{"compound": "ruthenium aluminide", "space_group": "I4₁/amd", "lab value": "RuAl (Pm-3m): formation enthalpy -120 kJ/mol", "method": "r2SCAN", "ΔHf [eV per atom]": -0.37}
{"compound": "KLaHf₂O₆", "space_group": "P4/mmm", "system": "same cell size and shape as KLaTi₂O₆", "method": "DD-r2SCANH", "calculated band-gap energy [eV]": 6.07}